DFT results

Task: estimate the r²SCAN result for the (201) surface of TiCoCu2 in Pmmn.
Answer: workfunction 4.59 eV